{"formula": "LiAsF6", "sg": "R-3", "case": "Sb substituting for As, 1 in 4", "xc": "SCAN", "calculated largest spacing between adjacent energy levels near the Fermi level [eV]": 6.156, "calculated E_LUMO − E_HOMO [eV]": 6.156}
{"formula": "trigonal GaAlNP", "sg": "#156", "case": "(11-20) slab, film thickness 10.6 Å", "xc": "RPBE", "remark": "doubtful: it includes the strain energy of another functional's geometry", "surface energy [J m⁻²]": 0.3}